initially bare MgO(100), with O replaced by 2 F at 11.4 per nm², recoil ejection of MgF4 from the surface, outward-normal kick to the whole MgF$_4$ group incl. shared ligands, 1 Mg-F and 7 F-Mg bonds to the surface, Mg 0.45 Å below the highest atom, 1.41 nm² cell, 0 K by DFT-r2SCAN -> mean Bader charge of the Mg bonded to it (before the kick) 1.70 e